Calculations on the (110) beta-distrontium silicate surface (P2$_1$/c, monoclinic) with r2SCAN meta-GGA yield a specific surface energy of 0.97 J/m^2.
With DFT-LDA, we obtain for the (312) surface of Zn5TeSe4 (I-4) a specific surface energy of 0.49 J/m^2.